Task: estimate the r2SCAN on HSE06 geometries result for a Se-vacancy complex in diamond cubic elemental silicon (charge 0, spin 1, about C3v symmetry, nucleus: Si with 4 Si at 2.36 to 2.37 Å, 3.99 Å from the atom with the most spin, mean of 6 alike) (remark: the ground state is unsure).
Answer: ∫(ρ↑ − ρ↓) dV over the atom's Voronoi cell 0.032 electrons

Q: What does HSE06 give for a defect pair of a N interstitial defect and a F dopant on an O site in baddeleyite-type hafnium(IV) oxide (charge +1, spin 1/2, on the O site with 3 Hf at a mean 2.08 Å, about C1 symmetry, nucleus: Hf with 7 O at 2.07 to 2.29 Å and 1 N at 2.27 Å, 2.27 Å from the atom with the most spin) (remark: this charge is never the stable one)?
A: The ∫(ρ↑ − ρ↓) dV over the atom's Voronoi cell is -0.007 electrons and the d contribution to the site's PAW-sphere spin magnetisation is -0.007 electrons.